formula	space group	system	method	remark	result
tetragonal AuAl₅Te₈	#111	-	r2SCAN+rVV10	-	c_v at 298 K 0.241 J g⁻¹ K⁻¹
AgO	P21/c	holes	r2SCAN + SOC	The undoped crystal's own electrons and holes change the coefficient by 10 μV/K or more up to 10¹⁹ per cm³ at 300 K, up to 10²⁰ at 600 K and up to 10²¹ at 900 K, and the second set's often at heavier doping and lower temperature too. Those values, of which some even have their sign reversed, hang on the gap, and on giving electrons and holes the same relaxation time. r2SCAN usually makes a gap too narrow. HSE06 gives these bands a gap of 0.84 eV	peak relaxation-time-normalized power factor at 300 K 21 ×10¹⁰ W/(m K² s); peak relaxation-time-normalized power factor at 600 K 53 ×10¹⁰ W/(m K² s); peak relaxation-time-normalized power factor at 900 K 57 ×10¹⁰ W/(m K² s)
triclinic BaBiO(AsO₄)	#2	-	r²SCAN	-	formation enthalpy -2.00 eV/atom
akimotoite (MgSiO₃)	-	temp. 600 K	r²SCAN	-	lattice thermal conductivity κ_L 12 W/m·K; isotopically pure lattice thermal conductivity 12 W/m·K; κ_ph with boundary scattering for 100 nm grains 9.1 W/m·K; phononic thermal diffusivity 2.8 mm²/s; isochoric volumetric heat capacity 4.14 MJ/(m³ K); anharmonic linewidth/frequency (heat-capacity-weighted, %) 2.1